{"formula": "bare molybdenum(110)", "case": "methoxytrimethylsilane adsorbed, cell footprint 1.12 nm²", "xc": "transition-state theory on rev-vdW-DF2//r²SCAN+rVV10", "remark": "this method missed its lab check on desorption", "Arrhenius activation energy of molecular desorption (250 °C) [eV]": 0.79, "log10 of the rate constant of molecular desorption in s⁻¹ (150 °C)": 8.5, "log10 of the rate constant of molecular desorption in s⁻¹ (250 °C)": 10.4, "log10 of the rate constant of molecular desorption in s⁻¹ (350 °C)": 11.6, "log10 of the rate constant of molecular desorption in s⁻¹ (450 °C)": 12.4}
{"formula": "beta-Si3N4", "case": "B at the Si position next to B at the Si position, charge -1, spin 1/2, about Cs symmetry, nucleus: B with 4 N at 1.59 to 1.71 Å, part of the defect, 1.71 Å from the atom with the most spin", "xc": "PBEsol on HSE06 geometries", "isotropic ¹¹B hyperfine coupling a [MHz]": -13.8, "axial ¹¹B hyperfine coupling b (A∥ = a + 2b) [MHz]": 1.61, "quadrupole coupling eQVzz/h of ¹¹B [MHz]": 0.44, "net spin on the atom (in its Voronoi cell) [electrons]": -0.007}
{"formula": "amorphous InGaZnO4", "case": "O atom (bonded to 3 In and 1 Ga; 3.83 Å from the defect) at an O vacancy holding one H (charge +1; as H on metal; the missing O was bonded to 1 In and 3 Ga; nearest metals Ga at 2.0 Å, Ga at 2.3 Å, Ga at 2.4 Å, In at 2.5 Å and Ga at 3.7 Å)", "xc": "r²SCAN", "remark": "not checked against measurements; a learned potential made the glass; without the cell's charged background, about 0.2 eV higher per unit of positive charge; with the core hole its sign may differ", "initial-state O 1s binding-energy shift (relative to its element's mean in the defect-free film) [eV]": 0.42, "initial-state O 1s binding-energy shift (relative to the same atom without the defect) [eV]": 0.05}
{"formula": "O adatom layer on TiN(100) terminated by both N and Ti atoms", "case": "1.07 nm² of surface per periodic cell", "xc": "rev-vdW-DF2", "remark": "the surface itself rearranges; may be far too high, as forms that rebuild the surface were set aside", "work function (11.2 per nm²) [eV]": 6.49, "mean Bader charge per adsorbate (11.2 per nm²) [e]": -0.85}
{"formula": "intermetallic Hf2Ag", "sg": "No. 139", "xc": "RPBE + Boltzmann transport with electron-phonon scattering", "remark": "the same calculation in r2SCAN missed its lab check on Hall coefficients for a constant mean free path", "ordinary weak-field Hall coefficient at 295 K (negative if electron-like) (field along a) [×10⁻¹⁰ m³/C]": 9.34, "ordinary weak-field Hall coefficient at 295 K (negative if electron-like) (field along c) [×10⁻¹⁰ m³/C]": 3.73, "ordinary weak-field Hall coefficient at 295 K (negative if electron-like) (averaged over directions) [×10⁻¹⁰ m³/C]": 7.47, "phonon-limited Hall mobility at 295 K (from the means over directions) [cm²/(V s)]": 37}
{"formula": "intermetallic La3Sn7", "sg": "No. 65", "case": "crystal structure from r2SCAN, cell edges a, c, b in order of increasing length", "xc": "r²SCAN + spin-orbit coupling + Boltzmann transport with a constant mean free path", "remark": "the same calculation in r2SCAN missed its lab check", "ordinary weak-field Hall coefficient at 295 K (negative if electron-like) (field along a) [×10⁻¹⁰ m³/C]": 2.79, "ordinary weak-field Hall coefficient at 295 K (negative if electron-like) (field along b) [×10⁻¹⁰ m³/C]": -6.45, "ordinary weak-field Hall coefficient at 295 K (negative if electron-like) (field along c) [×10⁻¹⁰ m³/C]": 11.4, "ordinary weak-field Hall coefficient at 295 K (negative if electron-like) (averaged over directions) [×10⁻¹⁰ m³/C]": 2.59}
{"formula": "Al", "sg": "No. 225", "case": "free-standing (111) nanofilm (thickness 1.84 nm), 8-atomic-layer-thick film", "xc": "PBEsol on rescaled r²SCAN geometries", "remark": "not checked against measurements", "excess energy over the bulk crystal (0 K) [eV/atom]": 0.105, "excess energy per nominal surface area (0 K) [J/m²]": 0.96}
{"formula": "wurtzite AlN alloyed with In at 16.7% of the cation sites", "case": "(0001)-oriented film at +2% epitaxial strain, biaxial, one Al40In8N48 special quasirandom structure, uniform switching through the hexagonal layered (h-BN-type) phase", "xc": "LDA", "remark": "the same calculation in r2SCAN+rVV10 missed its lab check; real films switch at far lower fields", "intrinsic coercive field from the path's steepest slope (forward) [MV/cm]": 30.6, "intrinsic coercive field from the path's steepest slope (backward) [MV/cm]": 30.4}
{"formula": "a-SiO2 (4.1 OH/nm²)", "case": "reaction [C2H3O2]* + Ru(chd)(CO)3 → [C2H3O2]Ru(chd)(CO)2* + CO (Ru(chd)(CO)3 = tricarbonyl(1,3-cyclohexadiene)ruthenium) at a full inhibitor layer of acetic acid (bound by AcOH + OH* → C2H3O2* + H2O; 3.4 per nm²), less one molecule per cell,, in-plane cell area 1.45 nm², pressure of the gas 10 Pa", "xc": "transition-state theory on ωB97M-V//r²SCAN+rVV10", "remark": "not checked against measurements; from a constrained structure, not a true saddle; one patch of a glass that a learned potential made; the slab has a lower form; with estimated vibrations", "log10 of the rate constant of the reaction from the adsorbed state in s⁻¹ (250 °C)": -1.9}
{"formula": "(Ga, F)-codoped ZrO2 in the antipolar Pbca structure (3.12% cation and 1.56% anion substitution, respectively)", "case": "cell and ions relaxed to zero stress, single Zr31GaO63F SQS cell", "xc": "r²SCAN", "remark": "not checked against measurements", "shortest edge of the pseudocubic cell [Å]": 5.041, "middle edge of the pseudocubic cell [Å]": 5.096, "longest edge of the pseudocubic cell [Å]": 5.264}
{"formula": "clean (111) surface of iridium", "case": "surface Ir atom (bonded to 9 Ir, and to Ti of the adsorbate; 0.1 Å above the adsorbate-free surface's top heavy atom; one of 3 alike) beside the adsorbed product of the step TiCl3* → TiCl2* + Cl* (earlier: TiCl4 dissociates at its bond to Cl), 0.98 nm⁻² coverage", "xc": "RPBE ΔSCF on r²SCAN+rVV10 geometries", "remark": "its lab check passed, but had no case like this; the product may have lower forms", "core-level Ir 4f7/2 binding energy (from the Fermi level, calibrated to one measured line) [eV]": 60.49, "core-level Ir 4f7/2 binding-energy shift (relative to the substrate's own line) [eV]": -0.32}
{"formula": "gas-phase dissociative electron attachment e⁻ + IrCp(CO)(OH2) → IrCp(OH2)⁻ (as loosely held pieces) + CO", "xc": "r²SCAN-D4//ωB97X-D3(BJ)", "remark": "not checked against measurements", "thermochemical threshold energy at 0 K [eV]": 2.35}
{"formula": "CuO adsorbed on Cu(111)", "xc": "rev-vdW-DF2", "zero-point energy change on adsorption [eV]": 0.04, "net Bader charge on the adsorbate [e]": -0.68, "work function change on adsorption (one adsorbate per 0.9 nm²) [eV]": -0.15, "highest harmonic wavenumber of the adsorbate [cm-1]": 368}
{"formula": "amorphous In-Ga-Zn oxide (In:Ga:Zn = 1:2:1)", "case": "O atom (neighbours In at 2.05 Å (which has 6 O), In at 2.10 Å (5 O), In at 2.19 Å (6 O), In at 2.28 Å (5 O)), defect-free, quenched sample 3", "xc": "r²SCAN", "remark": "not checked against measurements; a learned potential made the glass", "initial-state O 1s binding-energy shift (relative to its element's mean in the defect-free film) [eV]": -0.03}
{"formula": "Si2N2O", "sg": "No. 36", "case": "Zn at the Si position, charge -1, spin 1/2, about C1 symmetry, nucleus: Si with 1 O at 1.62 Å and 3 N at 1.71 to 1.73 Å, 1.73 Å from the atom with the most spin, the lower in isotropic coupling's size of 2 such", "xc": "r²SCAN on HSE06 geometries", "net spin on the atom (in its Voronoi cell) [electrons]": 0.002}
{"formula": "gas-phase dissociation Ti(SiH3)(OMe)3 → Ti(SiH3)(OMe)2 + OCH3", "xc": "ωB97M-V//ωB97X-D3(BJ)", "remark": "not checked against measurements", "bond dissociation energy at 0 K [eV]": 4.19}
{"formula": "the gas-phase ligand exchange MoI4 + SiH2Cl2 → MoClI3 + SiH2ClI", "xc": "ωB97M-V//ωB97X-D3(BJ)", "Eckart tunneling factor at the highest transition state (100 °C)": 1, "Eckart tunneling factor at the highest transition state (200 °C)": 1, "Eckart tunneling factor at the highest transition state (300 °C)": 1, "Eckart tunneling factor at the highest transition state (400 °C)": 1}
{"formula": "a shorted capacitor of tetragonal (P4mm) BaTiO3 (001) between SrO-ended SrVO3(001) electrodes", "case": "17 cation planes thick, ending in TiO2, cubic perovskite SrVO3 strained to fit the film, abrupt single-domain model", "xc": "PBEsol on r²SCAN+rVV10 geometries", "remark": "the same calculation in HSE06 missed its lab check; sensitive to spin; carriers spilled into the film in r2SCAN+rVV10, so barriers and fields reflect a pinned band edge, not the interface", "electron barrier (interface that the polarization points away from) [eV]": 0.28, "electron barrier (interface that the polarization points toward) [eV]": -0.26, "hole barrier (interface that the polarization points away from) [eV]": 1.53, "hole barrier (interface that the polarization points toward) [eV]": 2.07}
{"formula": "amorphous Ga2O3", "case": "Ga atom (neighbours O at 1.86, 1.89, 1.89, 1.97 and 2.04 Å; nearest metal Ga at 2.93 Å; 2.09 Å from the defect) at an O vacancy (charge +2; the missing O was bonded to 3 Ga; nearest metals Ga at 2.1 Å, Ga at 2.1 Å, Ga at 2.3 Å, Ga at 2.7 Å and Ga at 3.1 Å)", "xc": "LAK on r²SCAN geometries", "remark": "such values missed their lab check; a learned potential made the glass", "quadrupole coupling C_Q of ⁷¹Ga [MHz]": -14.2, "field-gradient asymmetry η": 0.74}
{"formula": "near-interface Ga dangling bond backed by three N, Si3N4 on the polar faces of GaN", "case": "depth 0.6 Å in the GaN, Ga-polar (0001) face against Si3N4, interface 1", "xc": "HISS", "remark": "one site in one model; the same calculation in HSE06 failed its lab check on Si and SiC", "transition level above valence band of GaN (+1/0) [eV]": 3.01, "transition level above valence band of GaN (0/-1) [eV]": 3.66}
{"formula": "fluorine-on-oxygen substitutional defect in amorphous indium-gallium-zinc oxide (In:Ga:Zn molar ratio of 3:1:1)", "xc": "r²SCAN", "remark": "a learned potential made the glass; not checked against measurements; some sites trap no further electrons; some of its traps are shallow in r2SCAN, and may ionise in a larger cell", "standard deviation over sites of the transition level (+1/-1) [eV]": 0.30}
{"formula": "unsupported (10-10) nanosheet of 6 cation layers taken from the wurtzite polymorph of AlN (P6_3mc)", "case": "2 by 1 cell, each surface having taken up 4 H2O for every 31 Å²", "xc": "PBEsol on r²SCAN+rVV10 geometries", "remark": "the same calculation in r2SCAN+rVV10 missed its lab check", "surface energy (mean of both faces, relative to the crystal and free H2O at 0 K) [J/m2]": -2.35, "energy change from the bare film (per H2O taken up, negative if favorable) [eV]": -2.262}
{"formula": "yttrium rhodium silicide YRh2Si2", "sg": "No. 139", "xc": "PBEsol", "remark": "not checked against measurements", "squared Drude plasma energy (along a) [eV²]": 13.8, "squared Drude plasma energy (along c) [eV²]": 28.3}
{"formula": "the gas-phase dissociation AsH2Et → AsHEt + H", "xc": "B2GP-PLYP-D3(BJ)//ωB97X-D3(BJ)", "remark": "not checked against measurements", "bond dissociation energy at 0 K [eV]": 3.02}